Calculated properties

At the r²SCAN level, neutral Co on the Pt site (CoPt) (site 1 of 5) in MoCoPt14 (space group P4/mmm) (32-atom cell) shows a mean radial displacement of the defect's first coordination shell (positive outward) of -0.032 Å and a displacement d_max of the most displaced host atom of 0.033 Å. At the r²SCAN level, a neutral Si vacancy (5-fold site) in BaFeSi3 (space group I4mm) (25-atom cell) shows a mean radial displacement of the defect's first coordination shell (positive outward) of 0.388 Å and a displacement d_max of the most displaced host atom of 0.388 Å. According to r²SCAN, a neutral As vacancy (8-fold site) in BaSrZnAs2 (space group Cmc21) (30-atom cell) has a mean radial displacement of the defect's first coordination shell (positive outward) of -0.006 Å and a displacement d_max of the most displaced host atom of 0.167 Å. At the r²SCAN level, neutral Ni on the Zn site (NiZn) in ordered Mg0.5Zn0.5Ni2 (space group F-43m) (24-atom cell) shows a mean radial displacement of the defect's first coordination shell (positive outward) of -0.014 Å and a displacement d_max of the most displaced host atom of 0.056 Å. At the r²SCAN level, a neutral W-on-Rh antisite (next to 4 Co, 4 Rh and 4 Ti) in TiWRh3Co3 (space group P-4m2) (32-atom cell) shows a mean radial displacement of the defect's first coordination shell (positive outward) of 0.016 Å and a displacement d_max of the most displaced host atom of 0.067 Å. According to r²SCAN, neutral Ti on the In site (TiIn) in MgTi4InC2 (space group P-6m2) (32-atom cell) has a mean radial displacement of the defect's first coordination shell (positive outward) of -0.008 Å and a displacement d_max of the most displaced host atom of 0.025 Å. At the r²SCAN level, a neutral Sc-on-Ir antisite in Sc3Ir2Cu (space group P4/mmm) (24-atom cell) shows a mean radial displacement of the defect's first coordination shell (positive outward) of 0.099 Å and a displacement d_max of the most displaced host atom of 0.220 Å. According to r²SCAN, a neutral Y vacancy (VY) (site 1 of 2) in YAgAl (space group P-6m2) (36-atom cell) (remark: doubtful: a label or description may not fit the structure that was computed) has a mean radial displacement of the defect's first coordination shell (positive outward) of -0.159 Å and a displacement d_max of the most displaced host atom of 0.493 Å. At the GGA-PBEsol level, a neutral Pd vacancy (next to 4 Fe and 8 Pd) in Fe2Pd7 (space group Fmmm) (27-atom cell) shows a mean radial displacement of the defect's first coordination shell (positive outward) of -0.058 Å and a displacement d_max of the most displaced host atom of 0.108 Å. According to r²SCAN, a neutral Te vacancy (VTe) in ordered ScTe0.5Se0.5 (space group P-6m2) (36-atom cell) has a mean radial displacement of the defect's first coordination shell (positive outward) of -0.138 Å and a displacement d_max of the most displaced host atom of 0.177 Å. At the r²SCAN level, a neutral W vacancy (Vac_{W}) in V3WMo4 (space group P4/mmm) (32-atom cell) shows a mean radial displacement of the defect's first coordination shell (positive outward) of -0.077 Å and a displacement d_max of the most displaced host atom of 0.077 Å. At the r²SCAN level, a neutral Ti vacancy (15-fold site) in Ti7Nb3Ga3Sb3 (space group P-62m) (32-atom cell) shows a mean radial displacement of the defect's first coordination shell (positive outward) of 0.017 Å and a displacement d_max of the most displaced host atom of 0.328 Å. According to r²SCAN, neutral Bi on the Sn site (BiSn) (site 1 of 2) in LiSn2BiSe4 (space group P2/m) (32-atom cell) has a mean radial displacement of the defect's first coordination shell (positive outward) of -0.003 Å and a displacement d_max of the most displaced host atom of 0.173 Å. According to r²SCAN, a neutral In vacancy (VIn) (10-fold site) in Au6AgIn2Sb (space group Cm) (30-atom cell) has a mean radial displacement of the defect's first coordination shell (positive outward) of -0.118 Å and a displacement d_max of the most displaced host atom of 0.632 Å. According to GGA-PBEsol, a neutral Sb vacancy (VSb) in FePd5Sb (space group P4/mmm) (28-atom cell) has a mean radial displacement of the defect's first coordination shell (positive outward) of -0.119 Å and a displacement d_max of the most displaced host atom of 0.142 Å. At the GGA-PBEsol level, a neutral Zr vacancy (16-fold site) in YZr2Co9 (space group R3m) (36-atom cell) shows a mean radial displacement of the defect's first coordination shell (positive outward) of -0.008 Å and a displacement d_max of the most displaced host atom of 0.433 Å. At the r²SCAN level, neutral As on the Cu site (AsCu) (site 1 of 3) in Ca2Cu4GeAs3 (space group P-4m2) (30-atom cell) shows a mean radial displacement of the defect's first coordination shell (positive outward) of 0.162 Å and a displacement d_max of the most displaced host atom of 0.164 Å. At the r²SCAN level, a neutral Al vacancy (VAl) (site 2 of 4) in Al3P2As (space group P-4m2) (48-atom cell) (remark: doubtful: the cell, or its vacuum, may be too small for this result) shows a mean radial displacement of the defect's first coordination shell (positive outward) of 0.406 Å and a displacement d_max of the most displaced host atom of 0.862 Å. According to r²SCAN, a neutral Cu vacancy (VCu) in Pd5Au2Cu (space group I4/mmm) (32-atom cell) has a mean radial displacement of the defect's first coordination shell (positive outward) of -0.005 Å and a displacement d_max of the most displaced host atom of 0.020 Å. According to r²SCAN, neutral Au on the As site (AuAs) (site 1 of 2) in Sr8AuAs5 (space group I-4) (28-atom cell) has a mean radial displacement of the defect's first coordination shell (positive outward) of 0.142 Å and a displacement d_max of the most displaced host atom of 0.158 Å. According to r²SCAN, neutral Sc on the Mn site (ScMn) in thiospinel Sc2MnS4 (28-atom cell) (remark: not the ground state) has a mean radial displacement of the defect's first coordination shell (positive outward) of 0.024 Å and a displacement d_max of the most displaced host atom of 0.050 Å. According to GGA-PBEsol, a neutral Mn vacancy in Mn2Ni5Si (space group Pbam) (32-atom cell) has a mean radial displacement of the defect's first coordination shell (positive outward) of -0.040 Å and a displacement d_max of the most displaced host atom of 0.093 Å. At the r²SCAN level, a neutral Mg vacancy (VMg) in Mg2Zn5Te7 (space group Imm2) (28-atom cell) shows a mean radial displacement of the defect's first coordination shell (positive outward) of -0.173 Å and a displacement d_max of the most displaced host atom of 0.238 Å. At the r²SCAN level, a neutral vanadium vacancy (Vac_{V}) in Ta4VN5 (space group P-6m2) (40-atom cell) shows a mean radial displacement of the defect's first coordination shell (positive outward) of 0.106 Å and a displacement d_max of the most displaced host atom of 0.148 Å. According to r²SCAN, a neutral Y vacancy (12-fold site) in Y2Ge (space group P31m) (27-atom cell) has a mean radial displacement of the defect's first coordination shell (positive outward) of -0.068 Å and a displacement d_max of the most displaced host atom of 0.376 Å. According to r²SCAN, a neutral In-on-Y antisite in YIn7 (space group Fm-3m) (32-atom cell) has a mean radial displacement of the defect's first coordination shell (positive outward) of -0.003 Å and a displacement d_max of the most displaced host atom of 0.033 Å. According to GGA-PBEsol, neutral Ta on the Ir site (TaIr) (next to 6 Co, 2 Ir, 2 Ta and 2 Ti) in TiTaIr2Co4 (space group Pmm2) (32-atom cell) has a mean radial displacement of the defect's first coordination shell (positive outward) of 0.032 Å and a displacement d_max of the most displaced host atom of 0.138 Å. At the r²SCAN level, a neutral Sb vacancy (site 2 of 5) in In3Al2Sb5 (space group Cm) (30-atom cell) shows a mean radial displacement of the defect's first coordination shell (positive outward) of -0.360 Å and a displacement d_max of the most displaced host atom of 0.540 Å. At the r²SCAN level, a neutral Au-on-Ir antisite in Ti2Ir2Au (space group P4/mbm) (30-atom cell) shows a mean radial displacement of the defect's first coordination shell (positive outward) of 0.050 Å and a displacement d_max of the most displaced host atom of 0.122 Å. At the r²SCAN level, neutral As on the P site (AsP) (site 1 of 2) in In4Ga3P2As5 (space group R3m) (42-atom cell) shows a mean radial displacement of the defect's first coordination shell (positive outward) of 0.063 Å and a displacement d_max of the most displaced host atom of 0.064 Å. At the r²SCAN level, neutral Cu on the Ni site (CuNi) (site 1 of 2) in Ni2CuAl3 (space group P2_1/m) (24-atom cell) shows a mean radial displacement of the defect's first coordination shell (positive outward) of 0.032 Å and a displacement d_max of the most displaced host atom of 0.036 Å. According to r²SCAN, a neutral Zr vacancy (VZr) in HfZrAg (space group P4/nmm) (24-atom cell) has a mean radial displacement of the defect's first coordination shell (positive outward) of -0.020 Å and a displacement d_max of the most displaced host atom of 0.099 Å.